First-principles data

| formula | space group | system | experiment | method | remark | result |
|---|---|---|---|---|---|---|
| In2SeS | - | two-dimensional crystal | - | HSE06@PBE | doubtful | electron affinity 4.25 eV |
| monoclinic HfSn2GeN4 | Cm, #8 | - | - | PET-OMat-S (machine-learned potential) | without LO-TO splitting | highest zone-center phonon 751 cm⁻¹ |
| Mg2CdHgTe4 | Cm | -1.5% biaxial strain in the (001) plane | - | PBEsol | - | electron effective mass 0.10 electron masses |
| monoclinic GeSi2N4 | Pm, #6 | ε_biax = -1% in the (001) plane | - | PBE | doubtful | hole mass (harmonic mean over directions) 1.235 m_e; energy relative to the unstrained cell 3.374 meV/atom |
| trigonal Li3RbO2 | P-3m1, #164 | - | - | PBE | - | lowest optical phonon at the zone centre (negative if imaginary) -56.07 cm⁻¹ |
| cubic ZrN | - | - | formation enthalpy = -87 kcal/mol, or -1.89 eV/atom (298 K) | PET-OMat-S (machine-learned potential) | - | formation energy -1.82 eV per atom |
| cubic RuSi | P213, #198 | constrained to the CoSi lattice | - | SevenNet-l3i5 (machine-learned potential) | without LO-TO splitting | highest zone-center phonon 464 cm⁻¹ |
| CuO | - | sheet | - | WC | - | density of states within about 0.4 eV of the Fermi level 0.450 states/eV per atom |
| In4PAsSb2 | Cm | - | - | MACE-MPA-0 (machine-learned potential) | - | lowest optical phonon at the zone centre (negative if imaginary) 39.92 cm⁻¹ |
| tetragonal Si2Sb2O | I4/mmm, #139 | - | - | PBE+D3 | - | density of states within about 0.2 eV of the Fermi level 0.363 states/eV per atom |
| HfV4S5Se5 | P3m1 | at 1 GPa | - | PBE+D3(BJ) | - | volume 18.1 Å³ per atom |
| rhombohedral Co3GeSnS2 | R-3m, #166 | - | - | PBEsol | - | formation energy -0.41 eV per atom |
| W4SeTe7 | Pm | - | - | r²SCAN+D3(BJ) | - | formation energy -0.15 eV per atom |
| tetragonal NiRu | P4/mmm, #123 | ε_[100] = -1.5%, uniaxial | - | PET-OMat-S (machine-learned potential) | - | volume 12.3 Å³ per atom |
| tetragonal AlScLu2O6 | P4/mmm, #123 | - | - | PBE | doubtful: it includes the strain energy of another functional's geometry | formation energy -2.91 eV per atom |
| rhombohedral AlGaSc2O6 | R3, #146 | applied [0001]–[1-100] shear of +2.25% | - | PBEsol | doubtful | electron effective mass 2.37 electron masses |